Calculated properties

MS1 predicts that the (010) surface of AgSbS2 (P2/c) (11.4 Å film) has a valence band maximum below the vacuum level of 4.6 eV.
hybrid DFT (HSE06) gives a sheet of Pt2SSe2Te (P21) (4 layers) (remark: doubtful) a valence band maximum below the vacuum level of 6.2 eV.